{"compound": "hydrogen interstitial (H_i) in low-density amorphous InGaZnO4, density 5.24 g/cc", "system": "sample #1 (168 atoms), Fermi level at the CBM, relative to ½H2", "method": "HISS", "remark": "a learned potential made the glass; the activation energy is too high, to judge by measurements", "formation energy of the most stable site plus percolation barrier for migration, charge +1 [eV]": 0.86}